[r²SCAN with spin–orbit coupling] thallium telluride Tl₂Te₃ (C2/c, monoclinic) (remark: The undoped crystal's own electrons and holes change the coefficient by 10 μV/K or more up to 10¹⁸ per cm³ at 600 K and up to 10¹⁹ at 900 K, and the second set's often at heavier doping and lower temperature too. Those values, of which some even have their sign reversed, hang on the gap, and on giving electrons and holes the same relaxation time. r2SCAN usually makes a gap too narrow. HSE06 gives these bands a gap of 0.68 eV): undoped Seebeck coefficient at 300 K in the density-of-states scattering model = -691 uV/K, undoped Seebeck coefficient at 600 K in the density-of-states scattering model = -410 uV/K, undoped Seebeck coefficient at 900 K in the density-of-states scattering model = -290 uV/K
[r²SCAN with spin–orbit coupling] stannite CuZn₂InS₄ (remark: The undoped crystal's own electrons and holes change the coefficient by 10 μV/K or more up to 10¹⁸ per cm³ at 900 K, and the second set's often at heavier doping and lower temperature too. Those values hang on the gap, and on giving electrons and holes the same relaxation time. r2SCAN usually makes a gap too narrow. HSE06 gives these bands a gap of 2.04 eV): undoped Seebeck coefficient at 900 K in the density-of-states scattering model = -618 uV/K
[r²SCAN with spin–orbit coupling] sodium indium selenide NaInSe₂ (R3̄m, rhombohedral): undoped Seebeck coefficient at 900 K in the density-of-states scattering model = -809 uV/K
[HSE06 with spin–orbit coupling] Sr4ZrN4 (P-1): undoped Seebeck coefficient at 900 K in the density-of-states scattering model = -985 uV/K
[r²SCAN with spin–orbit coupling] Rh2TeO6 (P42/mnm) (remark: The undoped crystal's own electrons and holes change the coefficient by 10 μV/K or more up to 10²⁰ per cm³ at 300 K, up to 10²¹ at 600 K and up to 10²¹ at 900 K, and the second set's often at heavier doping and lower temperature too. Those values, of which some even have their sign reversed, hang on the gap, and on giving electrons and holes the same relaxation time. r2SCAN usually makes a gap too narrow. HSE06 gives these bands a gap of 1.51 eV): undoped Seebeck coefficient at 300 K in the density-of-states scattering model = -258 uV/K, undoped Seebeck coefficient at 600 K in the density-of-states scattering model = -190 uV/K, undoped Seebeck coefficient at 900 K in the density-of-states scattering model = -170 uV/K
[r²SCAN with spin–orbit coupling] intermetallic MgTiRhAl (F4̄3m, cubic) (remark: The undoped crystal's own electrons and holes change the coefficient by 10 μV/K or more up to 10¹⁸ per cm³ at 600 K and up to 10¹⁹ at 900 K, and the second set's often at heavier doping and lower temperature too. Those values hang on the gap, and on giving electrons and holes the same relaxation time. HSE06 gives these bands a gap of 1.11 eV): undoped Seebeck coefficient at 600 K in the density-of-states scattering model = -458 uV/K, undoped Seebeck coefficient at 900 K in the density-of-states scattering model = -272 uV/K
[r²SCAN with spin–orbit coupling] Hg2P3Cl (C2/c): undoped Seebeck coefficient at 900 K in the density-of-states scattering model = -539 uV/K
[r²SCAN with spin–orbit coupling] Sr₂Ca₂As₂O (I4/mmm, tetragonal): undoped Seebeck coefficient at 900 K in the density-of-states scattering model = -720 uV/K
[r²SCAN with spin–orbit coupling] Bi₆GeSe₁₀ (R3̄m, rhombohedral) (remark: The undoped crystal's own electrons and holes change the coefficient by 10 μV/K or more up to 10¹⁸ per cm³ at 300 K, up to 10¹⁹ at 600 K and up to 10²⁰ at 900 K, and the second set's often at heavier doping and lower temperature too. Those values, of which some even have their sign reversed, hang on the gap, and on giving electrons and holes the same relaxation time. r2SCAN usually makes a gap too narrow. HSE06 gives these bands a gap of 0.18 eV): undoped Seebeck coefficient at 300 K in the density-of-states scattering model = -100 uV/K, undoped Seebeck coefficient at 600 K in the density-of-states scattering model = -94 uV/K, undoped Seebeck coefficient at 900 K in the density-of-states scattering model = -76 uV/K
[r²SCAN with spin–orbit coupling] SC16 GaAs (remark: The undoped crystal's own electrons and holes change the coefficient by 10 μV/K or more up to 10¹⁹ per cm³ at 300 K, up to 10¹⁹ at 600 K and up to 10²⁰ at 900 K, and the second set's often at heavier doping and lower temperature too. Those values, of which some even have their sign reversed, hang on the gap, and on giving electrons and holes the same relaxation time. r2SCAN can close a real gap): undoped Seebeck coefficient at 300 K in the density-of-states scattering model = -74 uV/K, undoped Seebeck coefficient at 600 K in the density-of-states scattering model = -59 uV/K, undoped Seebeck coefficient at 900 K in the density-of-states scattering model = -50 uV/K
[r²SCAN with spin–orbit coupling] calcium zinc phosphide CaZn₂P₂ (P3̄m1, trigonal) (remark: The undoped crystal's own electrons and holes change the coefficient by 10 μV/K or more up to 10¹⁸ per cm³ at 900 K, and the second set's often at heavier doping and lower temperature too. Those values hang on the gap, and on giving electrons and holes the same relaxation time. r2SCAN usually makes a gap too narrow. HSE06 gives these bands a gap of 1.51 eV): undoped Seebeck coefficient at 600 K in the density-of-states scattering model = 266 uV/K, undoped Seebeck coefficient at 900 K in the density-of-states scattering model = 142 uV/K
[r²SCAN with spin–orbit coupling] ordered Cd₀.₅Zn₀.₅Te₀.₅Se₀.₅ (I2₁2₁2₁, orthorhombic) (remark: The undoped crystal's own electrons and holes change the coefficient by 10 μV/K or more up to 10¹⁸ per cm³ at 900 K, and the second set's often at heavier doping and lower temperature too. Those values hang on the gap, and on giving electrons and holes the same relaxation time. r2SCAN usually makes a gap too narrow. HSE06 gives these bands a gap of 1.41 eV): undoped Seebeck coefficient at 600 K in the density-of-states scattering model = -843 uV/K, undoped Seebeck coefficient at 900 K in the density-of-states scattering model = -563 uV/K
[HSE06 with spin–orbit coupling] tungsten molybdenum selenide WMo₂Se₆ (P3m1, trigonal): undoped Seebeck coefficient at 900 K in the density-of-states scattering model = 617 uV/K
[HSE06 with spin–orbit coupling] BaAu₂GeSeS₃ (P1, triclinic): undoped Seebeck coefficient at 900 K in the density-of-states scattering model = -207 uV/K
[HSE06 with spin–orbit coupling] CuScSeS (C2/m): undoped Seebeck coefficient at 900 K in the density-of-states scattering model = 751 uV/K
[r²SCAN with spin–orbit coupling] Ag₂BeGeO₄ (I4̄, tetragonal) (remark: The undoped crystal's own electrons and holes change the coefficient by 10 μV/K or more up to 10¹⁹ per cm³ at 900 K, and the second set's often at heavier doping and lower temperature too. Those values, of which some even have their sign reversed, hang on the gap, and on giving electrons and holes the same relaxation time. r2SCAN usually makes a gap too narrow. HSE06 gives these bands a gap of 2.16 eV): undoped Seebeck coefficient at 600 K in the density-of-states scattering model = -768 uV/K, undoped Seebeck coefficient at 900 K in the density-of-states scattering model = -491 uV/K
[HSE06 with spin–orbit coupling] tetragonal TlSe: undoped Seebeck coefficient at 300 K in the density-of-states scattering model = -86 uV/K, undoped Seebeck coefficient at 600 K in the density-of-states scattering model = -37 uV/K, undoped Seebeck coefficient at 900 K in the density-of-states scattering model = -13 uV/K
[HSE06 with spin–orbit coupling] Cu₂HgSnTe₃Se (Cm, monoclinic): undoped Seebeck coefficient at 300 K in the density-of-states scattering model = -273 uV/K, undoped Seebeck coefficient at 600 K in the density-of-states scattering model = -193 uV/K, undoped Seebeck coefficient at 900 K in the density-of-states scattering model = -153 uV/K
[r²SCAN with spin–orbit coupling] LuAsSe (Pnma, orthorhombic) (remark: The undoped crystal's own electrons and holes change the coefficient by 10 μV/K or more up to 10¹⁹ per cm³ at 300 K, up to 10²⁰ at 600 K and up to 10²⁰ at 900 K, and the second set's often at heavier doping and lower temperature too. Those values, of which some even have their sign reversed, hang on the gap, and on giving electrons and holes the same relaxation time. r2SCAN usually makes a gap too narrow): undoped Seebeck coefficient at 300 K in the density-of-states scattering model = 123 uV/K, undoped Seebeck coefficient at 600 K in the density-of-states scattering model = 30 uV/K, undoped Seebeck coefficient at 900 K in the density-of-states scattering model = -42 uV/K
[HSE06 with spin–orbit coupling] Cu2MgSe2 (R-3m): undoped Seebeck coefficient at 900 K in the density-of-states scattering model = -696 uV/K
[r²SCAN with spin–orbit coupling] beryllium cadmium tin arsenide BeCdSn₂As₄ (I4̄, tetragonal) (remark: The undoped crystal's own electrons and holes change the coefficient by 10 μV/K or more up to 10¹⁸ per cm³ at 600 K and up to 10¹⁹ at 900 K, and the second set's often at heavier doping and lower temperature too. Those values, of which some even have their sign reversed, hang on the gap, and on giving electrons and holes the same relaxation time. r2SCAN usually makes a gap too narrow. HSE06 gives these bands a gap of 0.77 eV): undoped Seebeck coefficient at 300 K in the density-of-states scattering model = -683 uV/K, undoped Seebeck coefficient at 600 K in the density-of-states scattering model = -344 uV/K, undoped Seebeck coefficient at 900 K in the density-of-states scattering model = -229 uV/K
[HSE06 with spin–orbit coupling] Ga4SbAs3 (P-43m): undoped Seebeck coefficient at 600 K in the density-of-states scattering model = -563 uV/K, undoped Seebeck coefficient at 900 K in the density-of-states scattering model = -370 uV/K
[HSE06 with spin–orbit coupling] silver bismuth indium sulfide AgBi₂InS₅ (Cmc2₁, orthorhombic): undoped Seebeck coefficient at 900 K in the density-of-states scattering model = -498 uV/K
[r²SCAN with spin–orbit coupling] niobium sulfide Nb₂S₉ (P1̄, triclinic) (remark: The undoped crystal's own electrons and holes change the coefficient by 10 μV/K or more up to 10¹⁸ per cm³ at 900 K, and the second set's often at heavier doping and lower temperature too. Those values hang on the gap, and on giving electrons and holes the same relaxation time. r2SCAN usually makes a gap too narrow. HSE06 gives these bands a gap of 2.04 eV): undoped Seebeck coefficient at 600 K in the density-of-states scattering model = -439 uV/K, undoped Seebeck coefficient at 900 K in the density-of-states scattering model = -294 uV/K
[r²SCAN with spin–orbit coupling] tantalum nitride TaN (I4₁md, tetragonal) (remark: The undoped crystal's own electrons and holes change the coefficient by 10 μV/K or more up to 10¹⁸ per cm³ at 600 K and up to 10¹⁹ at 900 K, and the second set's often at heavier doping and lower temperature too. Those values hang on the gap, and on giving electrons and holes the same relaxation time. r2SCAN usually makes a gap too narrow. HSE06 gives these bands a gap of 0.75 eV): undoped Seebeck coefficient at 300 K in the density-of-states scattering model = 847 uV/K, undoped Seebeck coefficient at 600 K in the density-of-states scattering model = 444 uV/K, undoped Seebeck coefficient at 900 K in the density-of-states scattering model = 301 uV/K
[r²SCAN with spin–orbit coupling] Sn6SiO8 (F-43m): undoped Seebeck coefficient at 900 K in the density-of-states scattering model = -922 uV/K
[r²SCAN with spin–orbit coupling] rubidium platinum sulfide Rb₂Pt₃S₄ (Fmmm, orthorhombic): undoped Seebeck coefficient at 900 K in the density-of-states scattering model = -150 uV/K
[HSE06 with spin–orbit coupling] silver mercury aluminum selenide AgHg₂AlSe₄ (I4̄2m, tetragonal): undoped Seebeck coefficient at 600 K in the density-of-states scattering model = -736 uV/K, undoped Seebeck coefficient at 900 K in the density-of-states scattering model = -467 uV/K
[r²SCAN with spin–orbit coupling] Ca₄SbAsO (I4mm, tetragonal): undoped Seebeck coefficient at 900 K in the density-of-states scattering model = -529 uV/K
[r²SCAN with spin–orbit coupling] beta-Ag₂Te (P2₁/c, monoclinic) (remark: The undoped crystal's own electrons and holes change the coefficient by 10 μV/K or more up to 10²⁰ per cm³ at 300 K, up to 10²⁰ at 600 K and up to 10²⁰ at 900 K, and the second set's often at heavier doping and lower temperature too. Those values hang on the overlap, and on giving electrons and holes the same relaxation time. r2SCAN can close a real gap. HSE06 gives these bands a gap of 0.03 eV): undoped Seebeck coefficient at 300 K in the density-of-states scattering model = -68 uV/K, undoped Seebeck coefficient at 600 K in the density-of-states scattering model = -56 uV/K, undoped Seebeck coefficient at 900 K in the density-of-states scattering model = -50 uV/K
[HSE06 with spin–orbit coupling] ordered W₀.₇₅Mo₀.₂₅Se₂ (P6̄m2, hexagonal): undoped Seebeck coefficient at 600 K in the density-of-states scattering model = 100 uV/K, undoped Seebeck coefficient at 900 K in the density-of-states scattering model = 202 uV/K
[HSE06 with spin–orbit coupling] BaAg2TiSe3S (P1): undoped Seebeck coefficient at 900 K in the density-of-states scattering model = 749 uV/K